Computed values

DFT-PBEsol gives a sheet of In2ScSbSe2Te4 (remark: doubtful) an ionization potential of 5.40 eV. DFT (LDA) gives delta-molybdenum mononitride (P6₃mc) ((0001) biaxial strain, ε = +0.8%) a density of states within about 0.4 eV of the Fermi level of 0.379 states/eV per atom. MACE-MPA-0 (machine-learned potential) gives ordered Sn₀.₅Ge₀.₅S₂ (Cmmm) a lowest optical phonon at the zone centre (negative if imaginary) of -68.68 cm⁻¹. DFT-PBEsol gives Pb₂FeTaO₆ (lead iron tantalate) (P4/mmm) (+1.8% shear deformation between [110] and [001]) (remark: not the ground state) a mean distance to the nearest neighbour of 2.106 Å, a shortest distance from Fe to its first shell of neighbours of 1.974 Å and a longest distance from Fe to its first shell of neighbours of 2.043 Å. PBE+SOC gives white tin (tin) ((110) biaxial strain, ε = +1%) a calculated band gap of 0.00 eV. In the lab, unstrained Sn (I41/amd) shows a band gap of 0 eV (a metal, no gap). SCAN predicts that V₆CN₅ (P2/m) ((001) biaxial strain, ε = +2%) has a density of states within about 0.4 eV of the Fermi level of 0.808 states/eV per atom. DFT-PBEsol predicts that Mg2HgZnS4 (P4mm) has a volume of 18.0 Å³/atom. DFT (LDA) predicts that TaMoC₂ (R3̄m) ((101̄0) biaxial strain, ε = +3.6%) has a density of states at the Fermi level of 0.465 states/eV per atom and a mean Fermi velocity of 5.994 10⁵ m/s.